First-principles data

Task: estimate the MACE-MPA-0 (machine-learned potential) result for M'-type lutetium tantalate.
Answer: Poisson's ratio (Hill average) 0.311, longitudinal speed of sound in a polycrystal 4.809 km/s, transverse speed of sound in a polycrystal 2.521 km/s and elastic Debye temperature 360.4 K

Q: What does r2SCAN give for ZrScCo₄Al₂ (P4/mmm, tetragonal)?
A: The Poisson's ratio (Hill average) is 0.276, the longitudinal speed of sound in a polycrystal is 6.149 km/s, the transverse speed of sound in a polycrystal is 3.420 km/s and the elastic Debye temperature is 474.5 K.

Q: What does SOGGA give for La₃CSb (Pm-3m, cubic)?
A: The Poisson's ratio (Hill average) is 0.249, the longitudinal speed of sound in a polycrystal is 4.275 km/s, the transverse speed of sound in a polycrystal is 2.472 km/s and the elastic Debye temperature is 274.3 K.

Q: What does r2SCAN give for Sr₂Mn₄Si₃Ge (Amm2, orthorhombic)?
A: The Poisson's ratio (Hill average) is 0.180, the longitudinal speed of sound in a polycrystal is 5.462 km/s, the transverse speed of sound in a polycrystal is 3.412 km/s and the elastic Debye temperature is 412.9 K.

Task: estimate the r2SCAN result for Fe₆NiPtN₂ (Fm-3m, cubic) (remark: doubtful: two programs disagree under PBEsol).
Answer: Poisson's ratio (Hill average) 0.364 and longitudinal speed of sound in a polycrystal 5.680 km/s

Q: What does PET-OMat-S (machine-learned potential) give for Fe₅Ge₃ (Im-3m, cubic)?
A: The Poisson's ratio (Hill average) is 0.312, the longitudinal speed of sound in a polycrystal is 5.811 km/s, the transverse speed of sound in a polycrystal is 3.039 km/s and the elastic Debye temperature is 446.7 K.

Q: What does PBEsol give for Hf₃ZrO (Pm-3m, cubic)?
A: The Poisson's ratio (Hill average) is 0.271.

Q: What does SOGGA give for SbTeSe (P-1, triclinic)?
A: The Poisson's ratio (Hill average) is 0.324, the longitudinal speed of sound in a polycrystal is 2.755 km/s, the transverse speed of sound in a polycrystal is 1.406 km/s and the elastic Debye temperature is 155.1 K.

Q: What does r2SCAN give for Mn₂Al₅Ga (Cmmm, orthorhombic)?
A: The Poisson's ratio (Hill average) is 0.209, the longitudinal speed of sound in a polycrystal is 6.747 km/s, the transverse speed of sound in a polycrystal is 4.094 km/s and the elastic Debye temperature is 559.1 K.

Q: What does HSE06 give for V₂ZrCrN₄ (Pmmm, orthorhombic)?
A: The Poisson's ratio (Hill average) is 0.211, the longitudinal speed of sound in a polycrystal is 9.095 km/s, the transverse speed of sound in a polycrystal is 5.503 km/s and the elastic Debye temperature is 841.3 K.

Task: estimate the r2SCAN result for WMnFeAl (F-43m, cubic).
Answer: Poisson's ratio (Hill average) 0.242, longitudinal speed of sound in a polycrystal 6.684 km/s, transverse speed of sound in a polycrystal 3.898 km/s and elastic Debye temperature 557.6 K

Task: estimate the PBEsol result for Fe₃As (Pm-3m, cubic).
Answer: Poisson's ratio (Hill average) 0.328

Task: estimate the PBEsol result for CoCu₃ (C2/m, monoclinic).
Answer: Poisson's ratio (Hill average) 0.328, longitudinal speed of sound in a polycrystal 5.436 km/s, transverse speed of sound in a polycrystal 2.749 km/s and elastic Debye temperature 411.7 K

Q: What does r2SCAN give for K2LiRhH6 (Fm-3m)?
A: The Poisson's ratio (Hill average) is 0.256, the longitudinal speed of sound in a polycrystal is 4.738 km/s, the transverse speed of sound in a polycrystal is 2.712 km/s and the elastic Debye temperature is 393.8 K.

Task: estimate the PBEsol result for Sr₂P (Fd-3m, cubic).
Answer: Poisson's ratio (Hill average) 0.280, longitudinal speed of sound in a polycrystal 3.447 km/s, transverse speed of sound in a polycrystal 1.905 km/s and elastic Debye temperature 184.4 K

Q: What does PBEsol give for Ag₃InTiSe₄ (P-43m, cubic)?
A: The Poisson's ratio (Hill average) is 0.438.

Task: estimate the PBEsol result for Ir₃Fe₂Ni₂ (Cmcm, orthorhombic).
Answer: Poisson's ratio (Hill average) 0.268, longitudinal speed of sound in a polycrystal 5.435 km/s, transverse speed of sound in a polycrystal 3.061 km/s and elastic Debye temperature 439.9 K

Task: estimate the PBEsol result for ZrCuGa (F-43m, cubic).
Answer: Poisson's ratio (Hill average) 0.279, longitudinal speed of sound in a polycrystal 5.419 km/s, transverse speed of sound in a polycrystal 3.002 km/s and elastic Debye temperature 385.4 K

Task: estimate the PBEsol result for Mn₃VCr₃Ru (Pmmm, orthorhombic) (remark: doubtful).
Answer: Poisson's ratio (Hill average) 0.302, longitudinal speed of sound in a polycrystal 6.049 km/s, transverse speed of sound in a polycrystal 3.221 km/s and elastic Debye temperature 471.7 K

Q: What does PBEsol give for BaNiSb (P213)?
A: The Poisson's ratio (Hill average) is 0.349, the longitudinal speed of sound in a polycrystal is 3.573 km/s, the transverse speed of sound in a polycrystal is 1.720 km/s and the elastic Debye temperature is 193.2 K.

Q: What does PBEsol give for Sc6Sn2N (Fm-3m)?
A: The Poisson's ratio (Hill average) is 0.281, the longitudinal speed of sound in a polycrystal is 5.443 km/s, the transverse speed of sound in a polycrystal is 3.002 km/s and the elastic Debye temperature is 370.3 K.

Task: estimate the PBEsol result for ZnSe (Fm-3m).
Answer: Poisson's ratio (Hill average) 0.297, longitudinal speed of sound in a polycrystal 4.522 km/s, transverse speed of sound in a polycrystal 2.430 km/s and elastic Debye temperature 306.5 K
Experimentally, ZnSe (F-43m) has a longitudinal speed of sound of 4.37 km/s, a transverse speed of sound of 2.46 km/s and a Debye temperature of 276 K. Experimentally, ZnSe (sphalerite, F-43m) has a Poisson's ratio of 0.28 (CVD material).

Q: What does PBEsol give for SrPd₄Ag (F-43m, cubic)?
A: The Poisson's ratio (Hill average) is 0.347.

Task: estimate the MACE-MPA-0 (machine-learned potential) result for Rb2Bi2O5 (P1).
Answer: Poisson's ratio (Hill average) 0.278, longitudinal speed of sound in a polycrystal 2.646 km/s, transverse speed of sound in a polycrystal 1.468 km/s and elastic Debye temperature 173.3 K

Task: estimate the PBEsol result for Ta₃V₃SiGe₂ (P-62m, hexagonal).
Answer: Poisson's ratio (Hill average) 0.306, longitudinal speed of sound in a polycrystal 5.440 km/s, transverse speed of sound in a polycrystal 2.874 km/s and elastic Debye temperature 390.2 K

Task: estimate the PBEsol result for TiRuRhAl (F-43m, cubic).
Answer: Poisson's ratio (Hill average) 0.263, longitudinal speed of sound in a polycrystal 6.855 km/s, transverse speed of sound in a polycrystal 3.885 km/s and elastic Debye temperature 538.1 K

Task: estimate the PBEsol result for Cr₂Co₅Ir (I4/mmm, tetragonal) (remark: doubtful).
Answer: Poisson's ratio (Hill average) 0.198, longitudinal speed of sound in a polycrystal 6.382 km/s, transverse speed of sound in a polycrystal 3.917 km/s and elastic Debye temperature 580.3 K

Q: What does HSE06 give for Sr₂ZrMnO₆ (Fm-3m, cubic) (remark: not the ground state)?
A: The Poisson's ratio (Hill average) is 0.246, the longitudinal speed of sound in a polycrystal is 7.682 km/s, the transverse speed of sound in a polycrystal is 4.455 km/s and the elastic Debye temperature is 638.0 K.

Task: estimate the PBEsol result for Co6Fe3Al2In (Immm).
Answer: Poisson's ratio (Hill average) 0.297, longitudinal speed of sound in a polycrystal 6.327 km/s, transverse speed of sound in a polycrystal 3.397 km/s and elastic Debye temperature 497.8 K

Task: estimate the PBEsol result for Mo₃Ni (Pm-3n, cubic).
Answer: Poisson's ratio (Hill average) 0.313, longitudinal speed of sound in a polycrystal 6.436 km/s, transverse speed of sound in a polycrystal 3.357 km/s and elastic Debye temperature 463.1 K

Task: estimate the SevenNet-0+D3(BJ) (machine-learned potential) result for Ba₃SiS₅ (P-43m, cubic).
Answer: Poisson's ratio (Hill average) 0.339, longitudinal speed of sound in a polycrystal 4.091 km/s, transverse speed of sound in a polycrystal 2.021 km/s and elastic Debye temperature 215.1 K

Task: estimate the PBEsol result for fcc actinium.
Answer: Poisson's ratio (Hill average) 0.237, longitudinal speed of sound in a polycrystal 2.299 km/s, transverse speed of sound in a polycrystal 1.350 km/s and elastic Debye temperature 128.0 K